Relaxed structures from a DFT study of cleavage through a sheet of Pt on Ta sites in the (10-10) plane of TaN (P-6m2); WC-type structure, 2.95 Pt per nm² or 1 per 4 primitive cells of the plane, neutral cell, cut between atomic planes 1.70 Å apart, with N outermost on one side and Ta on the other

They can include metastable forms, forms that only their symmetry keeps from distorting, and reference structures, such as a clean host or a free molecule. Many lattices were held, and may come from another functional. Learned potentials proposed many of the starting structures, and made any amorphous part.

A slab (20 N, 1 Pt and 19 Ta atoms), relaxed in r2SCAN with the first 8 atoms held:
40
Lattice="0 -5.8717 0 5.7692 -2.9358 0 0 0 23.5" pbc="T T F"
Ta 0 -4.404 11.335
Ta 2.885 -4.404 11.335
Ta 0 -1.468 11.335
Ta 2.885 -1.468 11.335
N 1.442 -5.872 12.183
N 4.327 -5.872 12.183
N 1.442 -2.936 12.183
N 4.327 -2.936 12.183
N 5.424 -6.719 5.354
N 3.23 -3.784 5.354
Ta 4.639 -5.072 6.155
Ta 1.442 -4.432 6.199
Ta 4.014 -2.136 6.155
N 2.877 -6.162 6.42
N 0.008 -0.29 6.42
Pt 1.442 -1.794 6.849
Ta 5.733 -8.759 8.641
Ta 2.921 -5.823 8.641
Ta 5.759 -5.885 8.835
Ta 2.895 -2.949 8.835
N 4.321 -7.344 9.65
N 1.442 -4.423 9.651
N 4.333 -4.408 9.65
N 1.442 -1.482 9.673
Ta 2.886 -5.872 13.889
Ta 0.001 -2.937 13.891
Ta 2.883 -2.937 13.891
Ta 5.768 -2.936 13.889
N 4.327 -7.341 14.731
N 1.442 -4.406 14.731
N 4.327 -4.406 14.731
N 1.442 -1.47 14.728
Ta 2.885 -7.339 16.488
Ta 5.768 -7.339 16.49
Ta 2.885 -4.403 16.49
Ta 0 -1.467 16.488
N 1.442 -5.873 17.087
N 4.327 -5.873 17.088
N 1.442 -2.937 17.088
N 4.327 -2.937 17.088

A periodic cell of the crystal with a sheet of the guest (20 N, 1 Pt and 19 Ta atoms), relaxed in r2SCAN with its height free:
40
Lattice="0 -5.8717 0 5.7692 -2.9358 0 0 -1.4679 12.7682" pbc="T T T"
Ta 0 -4.383 0.82
Ta 0 -1.49 0.82
Ta 2.885 -7.34 0.871
Ta 2.885 -4.404 0.871
N 1.428 -5.872 1.691
N 4.352 -5.872 1.722
N 1.417 -2.936 1.722
N 4.341 -2.936 1.691
Ta 0 -5.872 3.385
Ta 2.886 -5.872 3.41
Ta 0 -2.936 3.405
Ta 2.883 -2.936 3.41
N 4.336 -7.34 4.252
N 1.434 -4.405 4.252
N 4.336 -4.403 4.252
N 1.433 -1.467 4.252
Ta 2.884 -7.34 5.942
Ta 2.885 -4.404 5.942
Ta 0 -4.403 5.957
Ta 0 -1.468 5.959
N 4.341 -8.799 6.801
N 1.428 -5.863 6.801
N 4.341 -5.879 6.802
N 1.429 -2.944 6.802
Ta 0 -5.899 8.531
Ta 2.885 -5.872 8.473
Ta 0 -2.907 8.532
Ta 2.885 -2.936 8.473
N 1.525 -7.339 9.194
N 4.244 -4.404 9.194
N 4.332 -7.339 9.387
N 1.437 -4.403 9.387
Ta 2.798 -7.34 11.084
Ta 0 -4.404 11.133
Ta 2.971 -4.404 11.084
Pt 0 -1.467 11.104
N 4.222 -8.668 11.989
N 4.222 -6.012 11.989
N 1.547 -5.732 11.989
N 1.547 -3.076 11.989

A periodic cell of the crystal with a sheet of the guest (20 N, 1 Pt and 19 Ta atoms), relaxed in r2SCAN with its height free:
40
Lattice="0 -5.8717 0 5.7692 -2.9358 0 0 -1.4679 12.7602" pbc="T T T"
Ta 5.737 -7.342 0.837
Ta 5.737 -4.447 0.837
Ta 2.85 -7.371 0.893
Ta 2.85 -4.417 0.893
N 1.396 -5.894 1.71
N 4.314 -5.894 1.74
N 1.387 -2.958 1.741
N 4.308 -2.958 1.709
Ta 5.738 -8.83 3.404
Ta 2.854 -5.893 3.428
Ta 5.737 -5.893 3.424
Ta 2.851 -2.958 3.431
N 4.305 -7.362 4.272
N 1.403 -4.426 4.27
N 4.304 -4.424 4.271
N 1.402 -1.489 4.27
Ta 2.855 -7.36 5.963
Ta 5.739 -7.361 5.975
Ta 2.855 -4.425 5.961
Ta 5.739 -4.425 5.977
N 4.309 -8.82 6.822
N 1.4 -5.884 6.817
N 4.309 -5.901 6.823
N 1.4 -2.965 6.818
Ta 5.74 -8.854 8.547
Ta 2.852 -5.899 8.494
Ta 5.74 -5.866 8.548
Ta 2.852 -2.951 8.494
N 1.499 -7.361 9.219
N 4.228 -4.425 9.214
N 4.293 -7.36 9.404
N 1.391 -4.425 9.399
Ta 2.725 -7.361 11.09
Ta 5.713 -7.362 11.14
Ta 2.869 -4.425 11.103
Pt 5.479 -4.427 11.106
N 4.188 -8.691 11.997
N 4.188 -6.032 11.997
N 1.501 -5.767 12.005
N 1.501 -3.085 12.005
